First-principles data

We ran r²SCAN+U+rVV10 on the (010) surface of C4H6Mn2O6 (P21/c) (ending in O (out of H2O) over 2 H (out of H2O), O, C, Mn, C, HO, HO, C, Mn, C, O, H2O, H2O and O) and found that its filled surface states above valence top is 0.18 eV and its tensile surface stress averaged over directions is -0.4 N/m.